r²SCAN predicts that trigonal IrRuMoO₆ [P3m1] has a near-Fermi-level density of states (DOS, window half-width ≈ 0.4 eV) of 0.264 states/eV per atom, a spin polarisation of the electronic states near the Fermi level of 0.97 % and a largest local magnetic moment (spin contribution) of 1.739 μ_B.
rMS-RPBEl gives orthorhombic Hg₃PbTe₄ [Amm2] (Imm2 ordered phase) (remark: doubtful: a label or description may not fit the structure that was computed) a near-Fermi-level density of states (DOS, window half-width ≈ 0.4 eV) of 0.227 states/eV per atom.
MGGAC gives orthorhombic IrTiSi [Pnma] (-0.5% [001] uniaxial strain) a near-Fermi-level density of states (DOS, window half-width ≈ 0.4 eV) of 0.592 states/eV per atom.
HSE gives monoclinic SnNi₂Sr₂Si₃ [Cm] (+1.5% strain along [100], no Poisson relaxation) a near-Fermi-level density of states (DOS, window half-width ≈ 0.4 eV) of 0.325 states/eV per atom, an E(ε) − E(0) of 1.812 meV/atom and an axial stress under uniaxial loading (tensile positive) of 1.914 GPa.